Simulation summary

[r2SCAN+rVV10] BH3 adsorbed on silicon (100)-(2×1) with one OH and one H on every dimer, the OH groups lined up on the same side of the row, molecular adsorbate, areal density 0.85 nm⁻² (remark: not checked against measurements; counts from the monomer, though the vapour can be largely dimers): adsorption energy (negative if bound) = -1.17 eV
[r2SCAN] AlOs [No. 221], B_i diffusion, rate-limiting transition state for 3D diffusion, B with 4 Os and 1 Al neighbors: Bader charge of B = -0.35 e, Bader volume of B = 7.8 Å³
[r2SCAN] regular As-As bond near the Al2O3/As-terminated In0.5Ga0.5As(001) interface, 1.2 Å into the In0.5Ga0.5As from interface 1, the upper As-terminated (001) face of In0.5Ga0.5As against Al2O3, total charge +1, reaction: among the atoms of As-H-As, a step that breaks As-As and As-H and forms As-As, O-H and Al-O (remark: one path at one site in one model; a more direct path may be much lower; more than one step, with one saddle converged; not checked against measurements): forward barrier = 2.33 eV
[PBEsol] Y_Si substitution in the Ru(0001)/amorphous SiO2/Ru(0001) sandwich containing 1.1 extra O per nm², at interface 1, 2.6 Å from the electrode's outer plane, bonded to 4 O, 10.5×10¹³ per cm² (remark: one site in one model; not checked against measurements): formation energy at the electrode's Fermi level (against hcp Y and Si) = -1.75 eV
[HSE06] tetragonal (P42/nmc) HfO2 with Gd on 12.5% of the cation sites and compensating vacancies on 3.12% of the O sites, stress-free, one quasi-random Hf28Gd4O62 cell (remark: the same calculation in r2SCAN+rVV10 missed its lab check; the tetragonal cell is distorted, and is tetragonal only on average; the cell is held, and may deform if free): mean static permittivity (at fixed strain) = 29.3, lowest principal static permittivity (at fixed strain) = 26.3, middle principal static permittivity (at fixed strain) = 27.3, highest principal static permittivity (at fixed strain) = 34.2
[scalar-relativistic LDA] an isolated pair of neutral Ca and Ba atoms, lowest electronic state found, relative to the separate atoms (remark: not checked against measurements): interaction energy (0.7 Å apart) = 624.6 eV, interaction energy (0.8 Å apart) = 400.5 eV, interaction energy (0.9 Å apart) = 269.4 eV, interaction energy (1 Å apart) = 184.8 eV, interaction energy (1.1 Å apart) = 125.7 eV, interaction energy (1.2 Å apart) = 86.33 eV
[r2SCAN+SOC] Pd5GaAs [P4/mmm], r2SCAN structure: product ρλ of resistivity and mean free path (constant mean free path, along a) = 41.4 ×10⁻¹⁶ Ω m², product ρλ of resistivity and mean free path (constant mean free path, along c) = 31.5 ×10⁻¹⁶ Ω m², product ρλ of resistivity and mean free path (constant mean free path, from the conductivity's mean over directions) = 37.4 ×10⁻¹⁶ Ω m²
[r2SCAN+rVV10] amorphous SiO2 with a surface OH density of 4.1 nm⁻², band of the Hf-N stretch of N bonded to two C and Hf (mixed with the rock of CH3 bonded to N; the 2nd highest in wavenumber of 3 such; one mode per cell) at the reacting site after the step O-H* + Hf(NEtMe)4 → O-Hf(NEtMe)3* + HNEtMe, 1.5 nm² per periodic cell (remark: not checked against measurements; one small patch, and a learned potential made the glass; the product may have lower forms): infrared intensity (per cell, field normal to the surface) = 0.8 km/mol